* gas-phase reaction e + SiH → Si⁺ + H + 2e: CCSD(T)//ωB97X-D3(BJ) (remark: not checked against measurements) thermochemical onset at 0 K 11.16 eV
* a 5-layer stack of BN in Ab Bc Ab Ca Ab stacking, sites lettered from the bottom, anions in capitals: HSE06 on r2SCAN+rVV10 geometries (remark: not checked against measurements) E_VBM relative to the top-surface vacuum level, at k = Γ + 0.95(K − Γ) -6.554 eV, proportion of the valence-band-edge state localised in layer 1 from the bottom 0.00 %, proportion of the valence-band-edge state localised in layer 2 from the bottom 0.00 %, proportion of the valence-band-edge state localised in layer 3 from the bottom 8 %, proportion of the valence-band-edge state localised in layer 4 from the bottom 76 %, proportion of the valence-band-edge state localised in layer 5 from the bottom 16 %
* α-cristobalite SiO2(101) with 4.9 single silanols per nm², etch step (*O)3ZrF + HF(g) → (*O)2ZrF2···*OH (HF adding across the Zr-O back bond; Zr in place of the reacting Si atom), 1.63 nm² cell: r2SCAN+rVV10 (remark: not checked against measurements) product energy relative to the separated reactants -0.95 eV, E(product) − E(separated reactants) at the best site found -1.39 eV
* Int2 (Ga(OH)2(H2O)-PH2 + HF, Ga–P cleavage, GaP cluster model, aq.), 2 further explicit waters, etchant at 1 mol/L, a path on which the metal first binds the new group; at this point: with the bond whole and a new group other than water on the metal: B3LYP-D4/C-PCM internuclear distance of the scissile Ga–P bond to the leaving group 2.642 Å, new-bond length d(Ga–F) 1.844 Å, angle between the newly formed bond and the leaving-group bond 86 °
* monoclinic HfO2 in P21/c, Cr on Hf's site, with the pure elements as reservoirs: r2SCAN with HSE06 band edges (remark: not checked against measurements) formation energy with the Fermi level at midgap 5.21 eV, q minimizing the formation energy E_f(q) at EF = Eg/2 above the VBM -1 e
* gaseous Mo(PF3)5, name: pentakis(trifluorophosphine)molybdenum: PBE0-D3(BJ)//ωB97X-D3(BJ) (remark: not checked against measurements) IP_vert 9.09 eV, adiabatic IE 8.38 eV, vertical electron affinity 2.20 eV, adiabatic electron affinity EA_ad 2.68 eV, vertical detachment energy of the anion 3.20 eV
* aqueous-phase scission of the silicon–oxygen bond in SiF3-OSi(OSiH3)3 (a molecular model for SiO2) by the OH⁻ ion, explicit solvation by 3 further H2O, 1 mol dm⁻³ etchant, associative mechanism as an alternative to the lowest route found: ωB97M-V/SMD//B3LYP-D4 (remark: this method missed its lab check; rough, as a constrained structure stands in for a saddle; the vibrations don't confirm a saddle) Gibbs free energy barrier at 25 °C (largest rise from the reactants or any preceding minimum) 71.0 kJ mol⁻¹
* amorphous multicomponent oxide with In, Ga and Zn cations in a mole ratio of 1:4:1, In atom (with a share of the trapped electrons; neighbours O at 2.09, 2.25, 2.34 and 2.45 Å; nearest metal Ga at 2.61 Å; 1.09 Å from the defect) at an O vacancy (charge 0; the missing O was bonded to 1 In and 2 Ga; nearest metals In at 1.1 Å, Ga at 1.5 Å, Ga at 3.2 Å, Ga at 3.3 Å and Ga at 3.4 Å): r2SCAN ΔSCF (remark: not checked against measurements; a learned potential made the glass; includes a lasting rearrangement of the glass) In 3d BE shift vs. mean In BE of the defect-free film 0.06 eV
* the reaction Al(CH3)F* → Al(CH3)* + F* on Mo(110): optB88-vdW//rev-vdW-DF2 (remark: this method puts whole depositions too far uphill) surface reaction energy ΔE, each adsorbate in its own cell 0.17 eV
* corundum (aluminum(III) oxide), F-F pair (F(O)–F(O)), charge state -2: DFT (r2SCAN) (remark: such values missed their lab check) initial-state O 1s BE shift vs. pristine bulk (one atom, 4.1 Å from defect center) -1.61 eV, initial-state O 1s BE shift vs. pristine bulk (one atom, 4.8 Å from defect center) -1.09 eV
* the reaction CH2C(CH)C(CH2)CH2* → CH2C(CH2)C(CH)CH* + H* on Ru/Si-terminated CsCl-type RuSi(110): rev-vdW-DF2 (remark: this method missed its lab check) Ea from the adsorbed reactant 0.68 eV
* amorphous Si3N4 with surface densities of 4.3 NH2 and 4.3 NH per nm², reaction N-H* + RuCpEt(CO)2 → N-RuEt(CO)2* + CpH (RuCpEt(CO)2 = dicarbonyl(cyclopentadienyl)(ethyl)ruthenium) at a full inhibitor layer of acetylacetone (enol) (bound by Hacac + NH2* → C5H7O2* + NH3; 3.4 per nm²), less one molecule per cell,, 1.16 nm² supercell: rev-vdW-DF2//r2SCAN+rVV10 (remark: not checked against measurements; its edge-sharing tetrahedra may be unusually reactive; one patch of a glass that a learned potential made; the separated products may be too high; the slab has a lower form) ΔE, separated reactants → separated products 1.89 eV
* indium monophosphide (InP) in F-43m, [210] tensile deformation with full transverse and shear relaxation: DFT (r2SCAN) true stress at 15% tensile strain 10.2 GPa, true stress at 17.5% tensile strain 11.2 GPa, true stress at 20% tensile strain 12.0 GPa, true stress at 22.5% tensile strain 12.5 GPa, true stress at 25% tensile strain 12.5 GPa, true stress at 26.2% tensile strain 12.5 GPa
* 3C-carborundum, N-vacancy pair (N(C)–V(C)), ground-state configuration in each charge state: DD-r2SCAN (remark: not checked against measurements) ΔV_rel (q = +1, EF = EV) -5.0 Å^3, trace of the relaxation volume tensor for q = +1, EF at the CBM -5.3 Å^3, minimum dE_f/dε over defect orientations for biaxial tensile strain in the (001) plane, q = +1, EF at the VBM -30 meV/%, upper bound over defect orientations of the formation energy change per unit tensile biaxial strain in the (001) plane, charge +1, Fermi level at VBM 352 meV/%, dE_f/dε for uniaxial stress ∥ [110] (ε > 0 in tension, q = +1, EF = E_VBM, min. over orientations) -35 meV/%, upper limit over orientations of the formation energy vs. tensile strain slope, uniaxial stress along [110], charge +1, Fermi energy at the valence band edge 196 meV/%
* gas-phase dissociative electron attachment e⁻ + HfCpBr2 → HfCpBr⁻ + Br: r2SCAN-D4//ωB97X-D3(BJ) (remark: not checked against measurements) thermochemical onset at 0 K 4.00 eV
* gallium mononitride (GaN), O-vacancy pair (O(N)–V(Ga)), charge state -2: DFT (r2SCAN) (remark: such values missed their lab check, which had only other elements) mean initial-state Ga 2p binding energy shift of 3 atoms at 2.4 Å from the defect centre, relative to the pristine crystal -0.46 eV, mean initial-state Ga 2p binding energy shift of 3 atoms at 3.3 Å from the defect centre, relative to the pristine crystal -1.10 eV, mean initial-state Ga 2p binding energy shift of 2 atoms at 3.8 Å from the defect centre, relative to the pristine crystal -1.10 eV, mean initial-state Ga 2p binding energy shift of 2 atoms at 4.1 Å from the defect centre, relative to the pristine crystal -1.12 eV
* oxygen vacancy with incorporated nitrogen near the interface between amorphous Al2O3 and the amorphous In3GaZn2O8 beneath it, z = 5.2 Å into amorphous Al2O3, with z = 0 at interface 1: hybrid DFT (HSE06) (remark: one site in one model; this method missed its lab check) E(+1/0) − EV, with EV of amorphous In3GaZn2O8 1.48 eV, E(0/-1) − EV, with EV of amorphous In3GaZn2O8 2.00 eV
* iridium (Ir) in Fm-3m, La dissolved: optB86b-vdW on r2SCAN geometries (remark: the same calculation in r2SCAN missed its lab check on differences between solutes; may not be converged with the cell's size; this route is in doubt) activation energy for vacancy-mediated diffusion at equilibrium, referenced to the most stable site 3.15 eV
* amorphous InGaZnO4 (cooled at 270 K/ps), O atom (bonded to 1 In and 2 Zn; 3.61 Å from the defect) at interstitial H (charge -1; as a hydroxyl; nearest metals In at 2.7 Å, In at 2.8 Å, Ga at 3.2 Å, In at 3.5 Å and Zn at 3.5 Å): DFT (r2SCAN) (remark: not checked against measurements; a learned potential made the glass; it may ionize in a larger cell; metals trap two of the electrons, and in HSE06 such forms are almost never as stable as charge +1; without the cell's charged background, about 0.2 eV higher per unit of positive charge; with the core hole its sign may differ) initial-state chemical shift of the O 1s binding energy from its mean in the defect-free film -0.75 eV, initial-state contribution to the O 1s binding energy shift, referenced to the same atom with no defect present 0.04 eV
* tetragonal (P42/nmc) HfO2 with Y on 12.5% of the cation sites, Si on 6.25% of the cation sites and compensating vacancies on 3.12% of the O sites, stress-free, one quasi-random Hf26Y4Si2O62 cell: hybrid DFT (HSE06) (remark: the same calculation in r2SCAN+rVV10 missed its lab check; the tetragonal cell is distorted, and is tetragonal only on average; the cell is held, and may deform if free) mean strain-clamped static permittivity, electronic plus ionic 28.2, lowest principal static κ at fixed strain 21.8, ε2^S (static, ε1^S ≤ ε2^S ≤ ε3^S, principal values) 26.8, highest principal static relative permittivity at constant strain 36.0
* gas-phase reaction e + TeI3 → TeI2 + I⁺ + 2e: B2GP-PLYP-D3(BJ)//ωB97X-D3(BJ) (remark: not checked against measurements) thermochemical onset at 0 K 10.92 eV
* amorphous multicomponent oxide with In, Ga and Zn cations in a mole ratio of 1:1:2, O atom (bonded to 2 In and 2 Zn; 3.90 Å from the defect) at an O vacancy holding one H (charge +1; as H on metal; the missing O was bonded to 3 In and 1 Zn; nearest metals Zn at 1.9 Å, In at 2.2 Å, In at 2.3 Å, In at 2.7 Å and Zn at 3.6 Å): HSE06 on r2SCAN geometries (remark: such values missed their lab check; a learned potential made the glass; includes a lasting rearrangement of the glass; the sign means little, as η is near 1) ¹⁷O quadrupolar coupling constant C_Q -1.55 MHz
* 1,3-CHD/Ru(10-15), chd: 1,3-cyclohexadiene: detailed balance with unit sticking on RPBE//rev-vdW-DF2 (remark: the same calculation in rev-vdW-DF2 missed its lab check on binding energies) log₁₀ of the desorption rate coefficient in s⁻¹ at 200 °C 0.9, log₁₀ of the desorption rate coefficient in s⁻¹ at 300 °C 3.8, log₁₀ of the desorption rate coefficient in s⁻¹ at 400 °C 5.8
* gas-phase dissociation 2-C5F8⁻ → C2F5 + CF3CC⁻, parent molecule: octafluoro-2-pentyne: ωB97M-V//ωB97X-D3(BJ) (remark: not checked against measurements) energy of dissociation at 0 K 2.23 eV